First-principles data

- Mg2Pd8Pt3 (space group P-1, #2), (010) slab, d_slab = 5.9 Å: HSE06 electronic DOS in a window of about ±0.2 eV centered on the Fermi energy 0.784 states/eV per atom
- AlOZr6 (space group R-3, #148), (11-20) slab, d_slab = 4.2 Å: HSE06 electronic DOS in a window of about ±0.2 eV centered on the Fermi energy 0.811 states/eV per atom
- AgSc4Zn (space group P4/mmm, #123), (110) slab, d_slab = 6.9 Å: r2SCAN electronic DOS in a window of about ±0.2 eV centered on the Fermi energy 1.294 states/eV per atom
- MgW4Ir5 (space group P4/mmm), (110) surface, 3.9 Å film: vdW-DF2 electronic DOS in a window of about ±0.2 eV centered on the Fermi energy 0.887 states/eV per atom
- Pd2SnTi2 (space group R-3m, #166), (0001) slab, d_slab = 9.5 Å: r2SCAN electronic DOS in a window of about ±0.2 eV centered on the Fermi energy 0.538 states/eV per atom, near-E_F spin polarization 31.19 %, largest local spin magnetic moment μ_spin 0.840 μB
- AlCuPdZn (space group F-43m, #216), (110) slab, d_slab = 10.6 Å: r2SCAN (remark: doubtful: the k-mesh, or the interpolation on it, may be too coarse) electronic DOS in a window of about ±0.2 eV centered on the Fermi energy 0.309 states/eV per atom
- La2PtPd (space group R-3m), (11-20) surface, 6.3 Å film: HSE06 electronic DOS in a window of about ±0.2 eV centered on the Fermi energy 0.502 states/eV per atom
- AgS6Ti3 (space group R-3, #148), (11-20) slab, d_slab = 8.8 Å: HSE06 electronic DOS in a window of about ±0.2 eV centered on the Fermi energy 0.184 states/eV per atom
- Pd5Se4 (space group P21/c, #14), (010) slab, d_slab = 9.2 Å: HSE06 electronic DOS in a window of about ±0.2 eV centered on the Fermi energy 0.380 states/eV per atom
- Ge4Ru2Y3 (space group C2/m, #12), (010) slab, d_slab = 4.3 Å: N12 electronic DOS in a window of about ±0.2 eV centered on the Fermi energy 0.925 states/eV per atom
- AuPt2Zn3 (space group P4/mmm, #123), (110) slab, d_slab = 8.0 Å: HSE06 (remark: doubtful) electronic DOS in a window of about ±0.2 eV centered on the Fermi energy 0.264 states/eV per atom
- Mg5Rh6Sn (space group Cmmm, #65), (010) slab, d_slab = 19.7 Å: r2SCAN+D3(BJ) (remark: doubtful) electronic DOS in a window of about ±0.2 eV centered on the Fermi energy 0.449 states/eV per atom